[GGA-PBEsol] isolated Bi adatom on single-layer MoSe2 (remark: the same calculation in r2SCAN+rVV10 missed its lab check on metal adatoms; a closer site of lower spin may have been missed): adsorption energy from the free atom (negative if bound) = -0.353 eV
[HSE06+D3(BJ)//r²SCAN+rVV10] Zr_1 on clean MgO(100) (remark: the same calculation in r2SCAN+rVV10 missed its lab check on metal adatoms; functionals disagree on its spin): adsorption energy from the free atom (negative if bound) = -2.176 eV
[r²SCAN+rVV10] Al_1 on clean TiC(100) (remark: this method missed its lab check on metal adatoms): adsorption energy from the free atom (negative if bound) = -2.902 eV
[GGA-PBEsol] a single Mo adatom on monolayer 1T-HfSe2 (remark: the same calculation in r2SCAN+rVV10 missed its lab check on metal adatoms): adsorption energy from the free atom (negative if bound) = -4.299 eV
[rev-vdW-DF2] single Al adatom on 1.5%-biaxially-tensile-strained graphene (remark: the same calculation in r2SCAN+rVV10 missed its lab check on metal adatoms): adsorption energy from the free atom (negative if bound) = -1.227 eV
[GGA-PBEsol] single Co adatom on a pseudomorphic Co bilayer on the Rh(111) surface (remark: the same calculation in r2SCAN+rVV10 missed its lab check on metal adatoms; it's partly embedded in the top layer; the added element's arrangement is assumed): adsorption energy from the free atom (negative if bound) = -4.941 eV
[r²SCAN+rVV10] Os adatom on Pd(111) (remark: this method missed its lab check on metal adatoms; functionals disagree on its spin; the slab's magnetism may be an artefact): adsorption energy from the free atom (negative if bound) = -4.874 eV
[RPBE] individual Cu adatom on Pt(111) at +3% (tensile) in-plane biaxial strain (remark: the same calculation in r2SCAN+rVV10 missed its lab check on metal adatoms; the program warned about an electronic state): adsorption energy from the free atom (negative if bound) = -2.907 eV
[r²SCAN+rVV10] isolated gold adatom supported on monolayer hexagonal BN (remark: this method missed its lab check on metal adatoms): adsorption energy from the free atom (negative if bound) = -0.540 eV
[RPBE] a single Ta adatom on Mg(0001) (remark: the same calculation in r2SCAN+rVV10 missed its lab check on metal adatoms): adsorption energy from the free atom (negative if bound) = -2.496 eV
[GGA-PBEsol] lone chromium adatom on otherwise adsorbate-free β-Si3N4(0001) (remark: the same calculation in r2SCAN+rVV10 missed its lab check on metal adatoms; the adatom is metastable, as it's lower once it enters or rearranges the surface; it lies within the top layers, so is no ordinary adatom; functionals disagree on its spin; the surface is metastable, as it has a lower form): adsorption energy from the free atom (negative if bound) = -4.418 eV
[HSE06+D3(BJ)//r²SCAN+rVV10] V/α-quartz SiO2(0001) (single adatom, bare siloxane-terminated surface) (remark: the same calculation in r2SCAN+rVV10 missed its lab check on metal adatoms; D3's coefficients switch near this geometry): adsorption energy from the free atom (negative if bound) = -0.380 eV
[GGA-PBEsol] a single Pt adatom on Ir(111) under 1.5% of biaxial tension (remark: the same calculation in r2SCAN+rVV10 missed its lab check on metal adatoms): adsorption energy from the free atom (negative if bound) = -5.434 eV
[HSE06+D3(BJ)//r²SCAN+rVV10] a single Y adatom on monolayer 1T-SnS2 (remark: the same calculation in r2SCAN+rVV10 missed its lab check on metal adatoms; the program warned about an electronic state; may depend on the cell and k-mesh): adsorption energy from the free atom (negative if bound) = -6.035 eV
[r²SCAN+rVV10] a single Au adatom on W(110) under 1.5% of biaxial tension (remark: this method missed its lab check on metal adatoms): adsorption energy from the free atom (negative if bound) = -4.272 eV
[RPBE] single Al atom adsorbed on Ti(0001) at a biaxial strain of −3% (remark: the same calculation in r2SCAN+rVV10 missed its lab check on metal adatoms; the clean slab's structure differs between functionals): adsorption energy from the free atom (negative if bound) = -3.334 eV
[rev-vdW-DF2] Os monomer on the bare TiN(111) surface with Ti termination (remark: the same calculation in r2SCAN+rVV10 missed its lab check on metal adatoms; the program warned about an electronic state): adsorption energy from the free atom (negative if bound) = -8.090 eV
[GGA-PBEsol] Re/1T-ZrS2 monolayer (single adatom) (remark: the same calculation in r2SCAN+rVV10 missed its lab check on metal adatoms): adsorption energy from the free atom (negative if bound) = -5.670 eV
[RPBE] a single Al adatom on Al(111) with Ag in a quarter of its top layer (remark: the same calculation in r2SCAN+rVV10 missed its lab check on metal adatoms; the added element's arrangement is assumed): adsorption energy from the free atom (negative if bound) = -2.287 eV
[GGA-PBEsol] F adatom on Hf(0001) (remark: not checked against measurements): adsorption energy from the free atom (negative if bound) = -6.750 eV
[GGA-PBEsol] single Co adatom on Ru-substituted Ta(110) (Ru in 1/4 of the top layer) (remark: the same calculation in r2SCAN+rVV10 missed its lab check on metal adatoms; the added element's arrangement is assumed): adsorption energy from the free atom (negative if bound) = -5.220 eV
[RPBE] single Au atom adsorbed on Cu(110) at a biaxial strain of −1.5% (remark: the same calculation in r2SCAN+rVV10 missed its lab check on metal adatoms): adsorption energy from the free atom (negative if bound) = -2.827 eV
[GGA-PBEsol] lone Ga atom adsorbed on H-covered Si(100)-2×1 (two H per dimer, one on each Si atom) (remark: the same calculation in r2SCAN+rVV10 missed its lab check on metal adatoms): adsorption energy from the free atom (negative if bound) = -1.546 eV
[HSE06+D3(BJ)//r²SCAN+rVV10] a single Zn adatom on Ge(100)-(2×1), with one H on each dimer atom (remark: the same calculation in r2SCAN+rVV10 missed its lab check on metal adatoms): adsorption energy from the free atom (negative if bound) = -0.524 eV
[r²SCAN+rVV10] individual Mn adatom on Au(111) at +1.5% (tensile) in-plane biaxial strain (remark: this method missed its lab check on metal adatoms): adsorption energy from the free atom (negative if bound) = -2.930 eV
[RPBE] Bi adatom on Mo(211) (remark: the same calculation in r2SCAN+rVV10 missed its lab check on metal adatoms): adsorption energy from the free atom (negative if bound) = -4.055 eV
[RPBE] a single Si adatom on Os(0001) (remark: not checked against measurements): adsorption energy from the free atom (negative if bound) = -5.198 eV
[rev-vdW-DF2] a single Sn adatom on bare wurtzite ZnO(10-10) (remark: the same calculation in r2SCAN+rVV10 missed its lab check on metal adatoms; the adatom is metastable, as it's lower once it enters or rearranges the surface): adsorption energy from the free atom (negative if bound) = -2.737 eV
[rev-vdW-DF2] isolated Au adatom on single-layer MoTe2 (remark: the same calculation in r2SCAN+rVV10 missed its lab check on metal adatoms): adsorption energy from the free atom (negative if bound) = -1.271 eV
[RPBE] Zr adatom on Nb(110) (remark: the same calculation in r2SCAN+rVV10 missed its lab check on metal adatoms): adsorption energy from the free atom (negative if bound) = -4.976 eV
[RPBE] single W atom adsorbed on Ag(111) at a biaxial strain of −3% (remark: the same calculation in r2SCAN+rVV10 missed its lab check on metal adatoms): adsorption energy from the free atom (negative if bound) = -1.752 eV
[RPBE] single Pt atom adsorbed on Ni(111) at a biaxial strain of −1.5% (remark: the same calculation in r2SCAN+rVV10 missed its lab check on metal adatoms): adsorption energy from the free atom (negative if bound) = -4.083 eV